Calculations on Si₂Cl₆* scission to SiCl₂SiCl₃* + Cl* on Si-terminated CoSi₂ (111) precovered by 3.4 C5H5 (Cp) nm⁻² (slab area 1.49 × 10⁻¹⁴ cm² per cell) with harmonic transition-state theory on r2SCAN+rVV10//rev-vdW-DF2 (remark: the same calculation in rev-vdW-DF2 missed its lab check on clean surfaces' barriers; the surface itself rearranges; the search may have missed a lower arrangement of the layer; the barrier may be too low, as DFT didn't follow the whole path; may be too fast, as any rise to the separated fragments isn't counted) yield a log10 of the forward rate constant in s⁻¹ (200 °C) of -1.8, a log10 of the forward rate constant in s⁻¹ (300 °C) of 0.8, a log10 of the forward rate constant in s⁻¹ (400 °C) of 2.6 and a log10 of the reaction probability per collision from the gas (300 °C, if the layer doesn't block it) of -11.3.
With HSE06+D3(BJ)//r2SCAN+rVV10, we obtain for Zn_2 cluster on Si(100)-(2×1) with H on both dimer atoms, one apiece (before reaction with the surface) (remark: the same calculation in r2SCAN+rVV10 missed its lab check) an energy of the heaped or upright form less the flat-lying form of 0.09 eV.
Calculations on an Y vacancy (V_{Y}) in C-type yttrium oxide (at the Y site with 6 O neighbors (average distance 2.28 Å), spin moment 1 μB in the -2 charge state and 0 μB in the -3 charge state) with DFT (r2SCAN) (remark: one charge is never the lowest (negative U); such barriers missed their lab check, and real ones can be far lower) yield a classical capture barrier from the configuration-coordinate curves (electron capture at charge -2) of 1.51 eV.
Calculations on a Pt-for-Nb substitution (Pt_{Nb}) in B-niobium pentoxide in C2/c with DD-RSH-CAM yield a zero phonon line (electron capture at charge 0) of 2.57 eV, a relaxation energy (electron capture at charge 0) of 1.52 eV, a mean phonon energy (electron capture at charge 0) of 47 meV, a lower bound on the Huang Rhys factor (electron capture at charge 0) of 32.4, a classical barrier to nonradiative capture (electron capture at charge 0) of 0.18 eV and an emission peak if radiative (electron capture at charge 0) of 1.05 eV.
Calculations on MoS₂ (2H polytype, P63/mmc) containing 7.7×10²⁰ C atoms per cm³ on 2.08% of its S lattice sites (layered bulk, neutral dopants in a periodic supercell, undoped r2SCAN+rVV10 lattice parameters, without SOC) with HSE06 on r2SCAN+rVV10 geometries (remark: not checked against measurements) yield a calculated mean energy of the impurity band in the gap (above the valence band edge) of 1.02 eV, a calculated bottom of the impurity band in the gap (above the valence band edge) of 1.00 eV, a calculated top of the impurity band in the gap (above the valence band edge) of 1.07 eV, a filling of the impurity band in the gap of 0.0 %, a share on C of the impurity band in the gap of 20 % and a share on C's neighbors of the impurity band in the gap of 12 %.
Calculations on a free-standing (112) slab, 0.66 nm thick, of niobium phosphide (NbP) in I4₁md (thickness: 6 atomic layers, non-equivalent faces, top termination: Nb, top-side adsorbate: H (ordered, 3.4 atoms/nm²), T = 300 K, J ∥ [1-10]) with DFT (r2SCAN) (remark: not checked against measurements; very sensitive to the Fermi level) yield a ballistic conductance per width of 2.31 G₀/nm, a ballistic conductance per cross-sectional area of 0.273 ×10¹⁵ S/m², a ratio to the bulk's ballistic conductance per area of 4.13 and a ratio to the bulk's conductivity (at the same constant relaxation time) of 1.71.
Calculations on interstitial Ar in rhombohedral Bi2Te3 in R-3m (with the pure elements as reservoirs) with rev-vdW-DF2 with HSE06 band edges (remark: a lower state may be missing; not converged with the cell's size; not checked against measurements) yield a formation energy with Fermi level in mid gap of 1.99 eV and a most stable charge with Fermi level in mid gap of 0.00 e.
With B2GP-PLYP-D3(BJ)//ωB97X-D3(BJ), we obtain for gaseous Co(CO)(NO)(PMe3) (name: carbonyl(nitrosyl)(trimethylphosphine)cobalt) (remark: not checked against measurements) a vertical electron affinity of 0.22 eV, an adiabatic electron affinity of 0.66 eV and an anion vertical detachment energy of 0.87 eV.
Calculations on an adlayer of COD on Rh(100) (1.16 nm² cell, cod: 1,5-cyclooctadiene) with rev-vdW-DF2 (remark: a forced packing, past saturation) yield a work function (4.3 per nm²) of 3.92 eV and a mean Bader charge per adsorbate (4.3 per nm²) of -0.18 e.
Calculations on a pair made of an O vacancy and a La-for-Zr substitution (V_{O}–La_{Zr}) in ordered Hf₀.₅Zr₀.₅O₂ in Pc (polar orthorhombic phase, Hf and Zr in alternate (001) planes, charge +1, on the O site with 2 Zr at 2.04 to 2.16 Å and 1 Hf at 2.13 Å, atom: Zr with 7 O at 2.00 to 2.89 Å, 2.4 Å from the defect) with HSE06 ΔSCF on r2SCAN geometries (remark: such values missed their lab check, which had only other elements) yield a core-level Zr 3d binding-energy shift (relative to the perfect crystal) of 0.19 eV.
Calculations on SiH₃CH₃* scission to SiH₂CH₃* + H* on Si-terminated PtSi (011) (axis convention b < a < c) precovered by 5.1 F nm⁻² (slab area 1.58 × 10⁻¹⁴ cm² per cell) with rev-vdW-DF2 (remark: this method missed its lab check on clean surfaces' barriers; it may split as it lands) yield an activation barrier from the adsorbed reactant of 0.37 eV.
Calculations on the metal atom (of those within 4 Å) whose 1s level changes most at interstitial H (charge +1) in a-InZnO (In:Zn = 1:3) with LAK ΔSCF on r2SCAN geometries (remark: not checked against measurements; a learned potential made the glass; some sites include a lasting rearrangement of the glass) yield a scatter (1σ) of the core-level In 3d binding-energy shift (over 6 sites where that is In) of 0.25 eV and a scatter (1σ) of the core-level Zn 2p binding-energy shift (over 25 sites where that is Zn) of 0.31 eV.
With DD-PBE0 on HSE06 geometries, we obtain for a pair made of a Ta-for-Hf substitution and a Mg-for-Hf substitution (Ta_{Hf}–Mg_{Hf}) in ferroelectric orthorhombic hafnium oxide (charge -2, spin 1/2, about C1 symmetry, nucleus: Mg with 6 O at 2.12 to 2.30 Å, part of the defect, 3.65 Å from the atom with the most spin) (remark: the electron may be partly the host's own; the isotropic part lacks core polarization) an isotropic ²⁵Mg hyperfine coupling a of -0.24 MHz and an axial ²⁵Mg hyperfine coupling b (A∥ = a + 2b) of -0.09 MHz.
Calculations on a pair made of a Ga-for-Al substitution and a C-for-Al substitution (Ga_{Al}–C_{Al}) in α-alumina (charge +2, spin 1/2, about C1 symmetry, nucleus: C with 3 O at 1.28 to 1.30 Å, part of the defect, 2.87 Å from the atom with the most spin) with PBEsol on HSE06 geometries yield an isotropic ¹³C hyperfine coupling a of -0.27 MHz, an axial ¹³C hyperfine coupling b (A∥ = a + 2b) of 0.55 MHz and a net spin on the atom (in its Voronoi cell) of 0.000 electrons.
Calculations on an O atom (bonded to 3 Ga; 3.14 Å from the defect) at interstitial H (charge -1; as a hydroxyl; nearest metals Ga at 2.3 Å, Zn at 2.4 Å, Ga at 2.5 Å, Ga at 2.5 Å and Zn at 2.7 Å) in a-GaZnO (Ga:Zn = 2:1) with DFT (r2SCAN) (remark: not checked against measurements; a learned potential made the glass; metals trap two of the electrons; includes a lasting rearrangement of the glass; without the cell's charged background, about 0.2 eV higher per unit of positive charge; with the core hole its sign may differ) yield an initial-state O 1s binding-energy shift (relative to its element's mean in the defect-free film) of 0.44 eV and an initial-state O 1s binding-energy shift (relative to the same atom without the defect) of -0.04 eV.
Calculations on an SnS-type monolayer of SnSiS2 (Si and S above, Sn and S below) (uniform polarization reversal at fixed lattice) with DFT (PBEsol) (remark: not checked against measurements; the gap closes away from the polar form, so it's sensitive to the k-mesh) yield a switching barrier of 416.12 meV per 4-atom cell.
With r2SCAN+rVV10, we obtain for a shorted capacitor of wurtzite AlN (0001) between W(110) electrodes (8 cation planes thick, bcc W strained to fit the film, abrupt single-domain model, polarized from bottom to top, with one N vacancy in the layer of cation plane 5 from the bottom, one per 42 Å², neutral cell, planes counted from the interface that the polarization points away from) (remark: not checked against measurements) a density of states at the Fermi level in cation plane 1 of 0.011 per eV per cation, a density of states at the Fermi level in cation plane 2 of 0.00095 per eV per cation, a density of states at the Fermi level in cation plane 3 of 0.00014 per eV per cation, a density of states at the Fermi level in cation plane 4 of 4.9e-05 per eV per cation, a density of states at the Fermi level in cation plane 5 of 0.00021 per eV per cation and a density of states at the Fermi level in cation plane 6 of 0.00048 per eV per cation.
With binary-encounter-Bethe (BEB) theory on G0W0 levels//ωB97X-D3(BJ), we obtain for gaseous BeBr2 (name: beryllium dibromide) (remark: not checked against measurements) a total electron-impact ionization cross section at 12 eV of 0.198 Å², a total electron-impact ionization cross section at 15 eV of 1.95 Å², a total electron-impact ionization cross section at 20 eV of 4.68 Å², a total electron-impact ionization cross section at 30 eV of 7.84 Å², a total electron-impact ionization cross section at 50 eV of 9.87 Å² and a total electron-impact ionization cross section at 70 eV of 9.93 Å².
Calculations on CH₃O on chd-precovered Ru(0001) (1.9 chd/nm²) (1.59 nm² cell, chd: 1,3-cyclohexadiene) with rev-vdW-DF2 (remark: this method missed its lab check on clean surfaces; the clean surface's cell may differ in width) yield a change in adsorption energy from the clean surface (positive if weaker) of 0.17 eV.
Calculations on the band of the scissor of NH2 bonded to Hf and Si (mixed with the scissor of NH2 bonded to Hf; scissor of NH2 bonded to Si; 2 modes per cell) at the reacting site before the step N-H* + N-Hf(NH2)3* → (N)2Hf(NH2)2* + NH3 (earlier: HfCl4 binds at N-H and loses Cl as HCl, then NH3 replaces the grafted group's Cl with NH2, releasing HCl (three times)) on β-Si3N4(0001) with 6.0 NH2 and 6.0 NH per nm² (1.5 nm² cell) with r2SCAN+rVV10 (remark: not checked against measurements) yield an infrared intensity (per cell, field normal to the surface) of 0.2 km/mol.
With DFT (r2SCAN), we obtain for a Zn atom (bonded to 4 O; 3.63 Å from the defect) at interstitial H (charge -1; as H on metal; nearest metals Ga at 1.6 Å, Ga at 2.4 Å, Zn at 3.0 Å, Zn at 3.2 Å and Zn at 3.3 Å) in a-GaZnO (Ga:Zn = 1:2) (remark: such values missed their lab check; a learned potential made the glass; usually not the lowest form at this charge; includes a lasting rearrangement of the glass) a quadrupole coupling C_Q of ⁶⁷Zn of 33.1 MHz and a field-gradient asymmetry η of 0.34.
Calculations on the reaction Hf-N + H2 → Hf-H + H-N of one molecule with one Hf-N bond in amorphous Hf2Si2O5N2 (at one 2.46 Å bond picked as typical, with the attacked Hf bonded to 5 O and 3 N, and the leaving N to 1 Si and 3 Hf at angles of 94°, 94° and 127° to the bond, with the molecule beside it, before it reacts) with r2SCAN+rVV10 (remark: a learned potential made the glass) yield a distance from the attacked Hf to the leaving N of 2.48 Å, a distance from the attacked Hf to the molecule's attacking H of 2.98 Å, a distance from the molecule's attacking H to the transferred H of 0.74 Å and a distance from the leaving N to the transferred H of 3.34 Å.
With rev-vdW-DF2, we obtain for subsurface N interstitial at the Si-terminated TaSi₂(10-12) surface (least strongly bound atom of the N adlayer (4.9 nm⁻², 5 per cell), lowest-energy site at a depth of up to 2.15 Å, other adatoms remaining on the surface) a height of N above the clean surface's top atoms of -0.79 Å, a distance from N to the nearest Si of 1.82 Å, a distance from N to the nearest Ta of 2.01 Å, a distance from N to the nearest other N of the layer of 2.70 Å and a Bader charge of N of -1.90 e.
Calculations on the overall reaction Ta(CH₃O)₅(g) + (9/2) Al(CH₃)₃(g) = Al₃Ta(s) + (3/2) Al(CH₃O)(CH₃)₂(g) + (7/2) CO(g) + (21/2) CH₄(g) with optB88-vdW//rev-vdW-DF2 (remark: this method missed its lab check, putting depositions too far uphill) yield an electronic reaction energy of 0.34 eV, a reaction free energy with each gas at 1 bar (200 °C) of -5.24 eV, a reaction free energy with each gas at 1 bar (300 °C) of -6.32 eV and a reaction free energy with each gas at 1 bar (400 °C) of -7.37 eV.